Calculated properties

r2SCAN+rVV10 gives one H2O molecule in GeSe$_{2}$ glass (saddle point at a single cell's diffusion bottleneck, whose center is 2.47 Å from the closest atom of the guest-free glass, closest contact d(H–Se) = 2.38 Å) (remark: a learned potential made the glass; bonds of the glass change; a lower path may be missing; the top is approximate, as no saddle converged) a highest harmonic frequency of the guest (host atoms fixed) of 3770 cm-1, a 2nd highest harmonic frequency of the guest (host atoms fixed) of 3580 cm-1, a 3rd highest harmonic frequency from the guest-only partial Hessian of 1520 cm-1, a 4th highest guest harmonic frequency in the frozen-host approximation of 450 cm-1, a 5th highest guest harmonic frequency in the frozen-host approximation of 290 cm-1 and a 6th highest guest harmonic frequency in the frozen-host approximation of 270 cm-1. r2SCAN+rVV10 predicts that one H2O molecule in La$_{2}$Si$_{2}$O$_{7}$ glass (at one cell's bottleneck, in a ring of 2 La, 4 Si and 6 O atoms, centred 1.7 Å from the nearest atom of the undisturbed glass, closest contact H to O 1.52 Å, at the transition state) (remark: a learned potential made the glass; for the intact gas, which may also react with the glass; a lower path may be missing) has a 7th highest guest harmonic frequency in the frozen-host approximation of 400 cm-1 and a 8th highest guest harmonic frequency in the frozen-host approximation of 360 cm-1. r2SCAN+rVV10 gives one HCl molecule in amorphous SiO2 of ordinary density, built by bond switching (at one cell's lowest site, centred 3.26 Å from the nearest atom of the undisturbed glass, closest contact H to O 2.01 Å, at rest) (remark: the glass is a bond-switching model) a highest harmonic frequency of the guest (host atoms fixed) of 2780 cm-1, a 2nd highest harmonic frequency of the guest (host atoms fixed) of 420 cm-1, a 3rd highest harmonic frequency from the guest-only partial Hessian of 320 cm-1, a 4th highest guest harmonic frequency in the frozen-host approximation of 90 cm-1, a 5th highest guest harmonic frequency in the frozen-host approximation of 50 cm-1 and a 6th highest guest harmonic frequency in the frozen-host approximation of 40 cm-1.